HSE06 on r2SCAN geometries predicts that an O atom (bonded to 2 In and 1 Ga; 3.09 Å from the defect) at an O vacancy holding one H (charge +1; as H on metal; the missing O was bonded to 2 In and 1 Ga; nearest metals In at 1.9 Å, In at 2.1 Å, Ga at 2.7 Å, Ga at 3.1 Å and Ga at 3.4 Å) in a-InGaZnO (In:Ga:Zn = 3:2:1) (remark: such values missed their lab check; a learned potential made the glass) has a quadrupole coupling C_Q of ¹⁷O of 4.98 MHz.
HSE06 on r2SCAN geometries gives an O atom (bonded to 2 Ga and 2 Zn; 3.98 Å from the defect) at an O vacancy holding two H (charge +2; as one H on metal and a hydroxyl; the missing O was bonded to 2 Ga and 1 Zn; nearest metals Ga at 1.5 Å, Zn at 2.4 Å, Ga at 2.5 Å, Zn at 3.1 Å and Zn at 3.3 Å) in amorphous Ga-Zn oxide (Ga:Zn = 1:1) (remark: such values missed their lab check; a learned potential made the glass; the sign means little, as η is near 1) a quadrupole coupling C_Q of ¹⁷O of -2.16 MHz.
r²SCAN predicts that an O atom (bonded to 1 In and 3 Zn; 2.02 Å from the defect) at an O vacancy (charge +2; the missing O was bonded to 2 In and 2 Zn; nearest metals Zn at 2.3 Å, Zn at 2.4 Å, In at 2.5 Å, In at 2.6 Å and Zn at 2.9 Å) in amorphous In-Zn oxide (In:Zn = 1:3) (remark: such values missed their lab check; a learned potential made the glass) has a quadrupole coupling C_Q of ¹⁷O of 1.81 MHz and a field-gradient asymmetry η of 0.63.
LAK on r2SCAN geometries predicts that an O atom (bonded to 1 In and 2 Ga; 2.74 Å from the defect) at interstitial H (charge -1; as a hydroxyl; nearest metals Ga at 2.3 Å, Ga at 2.5 Å, In at 2.6 Å, Ga at 2.6 Å and In at 2.9 Å) in a-InGaO (In:Ga = 1:1) (remark: such values missed their lab check; a learned potential made the glass; metals trap two of the electrons, and in HSE06 such forms are almost never as stable as charge +1; includes a lasting rearrangement of the glass) has a quadrupole coupling C_Q of ¹⁷O of 5.64 MHz.
LAK on r2SCAN geometries predicts that an O atom (bonded to 2 In and 2 Zn; 3.87 Å from the defect) at an O vacancy holding one H (charge -1; as H on metal; the missing O was bonded to 1 Ga and 2 Zn; nearest metals Zn at 1.6 Å, Ga at 1.6 Å, Zn at 2.6 Å, Zn at 2.7 Å and Zn at 3.4 Å) in a-InGaZnO (In:Ga:Zn = 2:1:1) (remark: such values missed their lab check; a learned potential made the glass; it may ionize in a larger cell; metals trap two of the electrons, and in HSE06 such forms are almost never as stable as charge +1) has a quadrupole coupling C_Q of ¹⁷O of 1.95 MHz.
HSE06 on r2SCAN geometries gives an O atom (neighbours Ga at 1.84 Å (which has 4 O), In at 2.08 Å (5 O), In at 2.19 Å (5 O); 2.13 Å from the defect) at an O vacancy (charge +2; the missing O was bonded to 2 In and 1 Ga; nearest metals Ga at 2.0 Å, In at 2.3 Å, In at 2.6 Å, Ga at 2.9 Å and Ga at 3.7 Å) in a-InGaO (In:Ga = 2:1) (remark: such values missed their lab check; a learned potential made the glass) a quadrupole coupling C_Q of ¹⁷O of 6.35 MHz and a field-gradient asymmetry η of 0.10.
HSE06 on r2SCAN geometries predicts that an O atom (bonded to 2 In and 1 Zn; 2.78 Å from the defect) at an O vacancy holding two H (charge 0; as two H on metals; the missing O was bonded to 1 In and 2 Ga; nearest metals Ga at 2.0 Å, Ga at 2.2 Å, In at 2.7 Å, In at 3.4 Å and In at 3.6 Å) in a-InGaZnO (In:Ga:Zn = 3:1:1) (remark: such values missed their lab check; a learned potential made the glass) has a quadrupole coupling C_Q of ¹⁷O of 5.89 MHz.
HSE06 on r2SCAN geometries predicts that an O atom (bonded to 3 Ga at 1.90 to 1.93 Å) in amorphous Ga2O3 (quenched, defect-free, sample ID 6) (remark: such values missed their lab check; a learned potential made the glass) has a quadrupole coupling C_Q of ¹⁷O of 4.91 MHz.
r²SCAN predicts that an O atom (neighbours Ga at 1.89 Å (which has 4 O), Ga at 1.95 Å (5 O), Ga at 2.13 Å (5 O), In at 2.64 Å (6 O); 1.8 Å from the defect) at an O vacancy (charge +2; the missing O was bonded to 3 Ga; nearest metals Ga at 1.9 Å, Ga at 1.9 Å, Ga at 2.0 Å, Ga at 3.5 Å and Ga at 3.6 Å) in a-InGaO (In:Ga = 1:5) (remark: such values missed their lab check; a learned potential made the glass; the sign means little, as η is near 1) has a quadrupole coupling C_Q of ¹⁷O of 4.09 MHz and a field-gradient asymmetry η of 0.94.
r²SCAN gives an O atom (bonded to 1 In and 3 Zn at 1.90 to 2.17 Å) in a-InGaZnO (In:Ga:Zn = 1:1:2) (quenched, defect-free, sample ID 8) (remark: such values missed their lab check; a learned potential made the glass) a quadrupole coupling C_Q of ¹⁷O of -0.80 MHz and a field-gradient asymmetry η of 0.54.
HSE06 on r2SCAN geometries predicts that an O atom (bonded to 3 Ga at 1.86 to 1.90 Å) in a-GaZnO (Ga:Zn = 2:1) (quenched, defect-free, sample ID 4) (remark: such values missed their lab check; a learned potential made the glass) has a quadrupole coupling C_Q of ¹⁷O of 6.09 MHz.
LAK on r2SCAN geometries predicts that an O atom (bonded to 2 In and 2 Zn; 3.38 Å from the defect) at an O vacancy (charge +2; the missing O was bonded to 4 Zn; nearest metals Zn at 2.0 Å, Zn at 2.1 Å, Zn at 2.3 Å, Zn at 2.5 Å and Zn at 3.5 Å) in a-InZnO (In:Zn = 1:2) (remark: such values missed their lab check; a learned potential made the glass; includes a lasting rearrangement of the glass) has a quadrupole coupling C_Q of ¹⁷O of -1.90 MHz.
r²SCAN gives an O atom (bonded to 3 In; 3.62 Å from the defect) at two interstitial H from a split H2 (charge 0; as one H on metal and a hydroxyl; the metals nearest to either H are In at 1.8 Å, Zn at 2.3 Å, Zn at 2.4 Å, In at 2.8 Å and In at 2.8 Å) in a-InZnO (In:Zn = 5:1) (remark: such values missed their lab check; a learned potential made the glass) a quadrupole coupling C_Q of ¹⁷O of -3.51 MHz and a field-gradient asymmetry η of 0.89.
LAK on r2SCAN geometries gives an O atom (bonded to 3 In; 3.00 Å from the defect) at an O vacancy with one H 2.3 Å away (charge -1; as H on metal; the missing O was bonded to 3 In; the metals nearest to the vacant site are In at 1.3 Å, In at 2.0 Å, In at 2.5 Å, In at 3.7 Å and In at 3.8 Å) in amorphous In-Ga oxide (In:Ga = 3:1) (remark: such values missed their lab check; a learned potential made the glass; the structure isn't a minimum in HSE06; it may ionize in a larger cell; metals trap two of the electrons, and in HSE06 such forms are almost never as stable as charge +1) a quadrupole coupling C_Q of ¹⁷O of 5.29 MHz.
r²SCAN predicts that an O atom (bonded to 3 In at 2.11 to 2.16 Å) in a-InGaZnO (In:Ga:Zn = 4:1:1) (quenched, defect-free, sample ID 5) (remark: such values missed their lab check; a learned potential made the glass) has a quadrupole coupling C_Q of ¹⁷O of 3.08 MHz and a field-gradient asymmetry η of 0.46.
LAK on r2SCAN geometries gives an O atom (neighbours Zn at 1.95 Å (which has 4 O), Zn at 1.96 Å (4 O), In at 2.10 Å (3 O), In at 2.51 Å (5 O); 2.86 Å from the defect) at an O vacancy (charge 0; the missing O was bonded to 1 In and 2 Zn; nearest metals In at 1.2 Å, Zn at 1.8 Å, Zn at 1.8 Å, In at 3.4 Å and Zn at 3.5 Å) in a-InZnO (In:Zn = 1:1) (remark: such values missed their lab check; a learned potential made the glass; the sign means little, as η is near 1) a quadrupole coupling C_Q of ¹⁷O of -2.20 MHz and a field-gradient asymmetry η of 0.98.
HSE06 on r2SCAN geometries predicts that an O atom (bonded to 2 In and 2 Ga at 1.91 to 2.39 Å) in a-InGaO (In:Ga = 1:2) (quenched, defect-free, sample ID 3) (remark: such values missed their lab check; a learned potential made the glass) has a quadrupole coupling C_Q of ¹⁷O of 2.93 MHz.
HSE06 on r2SCAN geometries predicts that an O atom (bonded to 1 In and 2 Ga; 2.94 Å from the defect) (the lower in coupling of 2 such) at interstitial H (charge -1; as H on metal; nearest metals Ga at 1.8 Å, In at 1.9 Å, Ga at 3.1 Å, Ga at 3.3 Å and Ga at 3.3 Å) in amorphous In-Ga-Zn oxide (In:Ga:Zn = 1:3:2) (remark: such values missed their lab check; a learned potential made the glass; usually not the lowest form at this charge; includes a lasting rearrangement of the glass) has a quadrupole coupling C_Q of ¹⁷O of 5.42 MHz.
LAK on r2SCAN geometries predicts that an O atom (bonded to 4 In; 2.87 Å from the defect) at an O vacancy (charge +2; the missing O was bonded to 4 In; nearest metals In at 2.1 Å, In at 2.3 Å, In at 2.6 Å, In at 2.7 Å and In at 3.3 Å) in amorphous In2O3 (remark: such values missed their lab check; a learned potential made the glass) has a quadrupole coupling C_Q of ¹⁷O of 2.49 MHz.
r²SCAN predicts that an O atom (bonded to 1 Ga and 3 Zn; 2.74 Å from the defect) at an O vacancy (charge 0; the missing O was bonded to 1 Ga and 3 Zn; nearest metals Ga at 1.4 Å, Zn at 1.7 Å, Zn at 1.8 Å, Zn at 2.5 Å and Zn at 3.5 Å) in amorphous In-Ga-Zn oxide (In:Ga:Zn = 1:3:6) (remark: such values missed their lab check; a learned potential made the glass) has a quadrupole coupling C_Q of ¹⁷O of -3.02 MHz and a field-gradient asymmetry η of 0.68.
r²SCAN gives an O atom (bonded to 3 In and 1 Zn; 3.99 Å from the defect) at an O vacancy (charge 0; the missing O was bonded to 3 In and 1 Zn; nearest metals Zn at 1.8 Å, In at 1.8 Å, In at 2.5 Å, In at 2.7 Å and Zn at 3.8 Å) in a-InZnO (In:Zn = 2:1) (remark: such values missed their lab check; a learned potential made the glass) a quadrupole coupling C_Q of ¹⁷O of 3.25 MHz and a field-gradient asymmetry η of 0.83.
HSE06 on r2SCAN geometries predicts that an O atom (bonded to 1 In, 2 Ga and 1 Zn; 2.99 Å from the defect) at interstitial H (charge +1; as a hydroxyl; nearest metals Ga at 2.4 Å, Ga at 2.6 Å, In at 2.8 Å, In at 3.1 Å and Zn at 3.3 Å) in InGaZnO4 (amorphous, low density, 5.24 g/cm³) (remark: such values missed their lab check; a learned potential made the glass; includes a lasting rearrangement of the glass) has a quadrupole coupling C_Q of ¹⁷O of -2.23 MHz.
r²SCAN predicts that an O atom (bonded to 1 In, 1 Ga and 1 Zn at 1.84 to 2.17 Å) in a-InGaZnO (In:Ga:Zn = 2:3:1) (quenched, defect-free, sample ID 6) (remark: such values missed their lab check; a learned potential made the glass) has a quadrupole coupling C_Q of ¹⁷O of 4.80 MHz and a field-gradient asymmetry η of 0.21.
HSE06 on r2SCAN geometries predicts that an O atom (bonded to 2 Ga and 1 Zn; 3.97 Å from the defect) at an O vacancy (charge +2; the missing O was bonded to 2 Ga and 2 Zn; nearest metals Ga at 2.2 Å, Ga at 2.4 Å, Zn at 2.5 Å, Zn at 2.8 Å and Ga at 3.4 Å) in amorphous Ga-Zn oxide (Ga:Zn = 5:1) (remark: such values missed their lab check; a learned potential made the glass) has a quadrupole coupling C_Q of ¹⁷O of 5.31 MHz.
HSE06 on r2SCAN geometries gives an O atom (bonded to 1 Ga and 2 Zn at 1.82 to 2.01 Å) in a-InGaZnO (In:Ga:Zn = 1:4:1) (quenched, defect-free, sample ID 3) (remark: such values missed their lab check; a learned potential made the glass) a quadrupole coupling C_Q of ¹⁷O of -3.39 MHz.
r²SCAN predicts that an O atom (bonded to 3 In and 1 Zn at 2.06 to 2.19 Å) in amorphous In-Ga-Zn oxide (In:Ga:Zn = 2:1:2) (defect-free, quenched sample 5) (remark: such values missed their lab check; a learned potential made the glass) has a quadrupole coupling C_Q of ¹⁷O of -2.66 MHz and a field-gradient asymmetry η of 0.70.
LAK on r2SCAN geometries gives an O atom (bonded to 3 In and 1 Zn; 3.91 Å from the defect) at interstitial H (charge -1; as H on metal; nearest metals Zn at 1.6 Å, In at 1.9 Å, In at 3.1 Å, In at 3.3 Å and Zn at 3.5 Å) in a-InGaZnO (In:Ga:Zn = 2:1:3) (remark: such values missed their lab check; a learned potential made the glass; usually not the lowest form at this charge) a quadrupole coupling C_Q of ¹⁷O of 2.16 MHz.
r²SCAN predicts that an O atom (bonded to 4 In; 2.54 Å from the defect) at an O vacancy holding two H (charge +2; as one H on metal and a hydroxyl; the missing O was bonded to 1 In and 2 Zn; nearest metals Zn at 1.9 Å, Zn at 2.0 Å, In at 2.2 Å, Zn at 2.7 Å and Zn at 3.1 Å) in a-InGaZnO (In:Ga:Zn = 5:1:6) (remark: such values missed their lab check; a learned potential made the glass) has a quadrupole coupling C_Q of ¹⁷O of -1.97 MHz and a field-gradient asymmetry η of 0.18.
LAK on r2SCAN geometries gives an O atom (bonded to 1 Ga and 2 Zn; 3.61 Å from the defect) at interstitial H (charge +1; as a hydroxyl; nearest metals Zn at 2.4 Å, In at 2.5 Å, Zn at 2.5 Å, In at 2.6 Å and Zn at 2.7 Å) in a-InGaZnO (In:Ga:Zn = 1:1:4) (remark: such values missed their lab check; a learned potential made the glass; includes a lasting rearrangement of the glass) a quadrupole coupling C_Q of ¹⁷O of 3.77 MHz.
r²SCAN predicts that an O atom (neighbours Zn at 1.97 Å (which has 4 O), Zn at 2.03 Å (4 O), Zn at 2.03 Å (4 O), Zn at 2.12 Å (4 O); 2.58 Å from the defect) at interstitial H (charge -1; as H on metal; nearest metals Zn at 1.5 Å, Zn at 2.0 Å, Zn at 2.7 Å, Zn at 2.8 Å and Zn at 3.0 Å) in amorphous Ga-Zn oxide (Ga:Zn = 1:5) (remark: such values missed their lab check; a learned potential made the glass; usually not the lowest form at this charge) has a quadrupole coupling C_Q of ¹⁷O of 4.52 MHz and a field-gradient asymmetry η of 0.28.